r2SCAN+D3(BJ)-ATM gives a neutral Y vacancy defect in hexagonal Cu1 Ge2 Mg3 Y3 [#189] (27-atom supercell) a density of states within about 0.4 eV of the Fermi level of 0.329 states/eV per atom.

SCAN+rVV10 gives a Pt-for-Ru substitution (next to 1 In, 7 Nb and 6 Ru) in rhombohedral In1 Nb3 Ru4 [#166] (substitution level 1/16) a density of states within about 0.4 eV of the Fermi level of 0.754 states/eV per atom.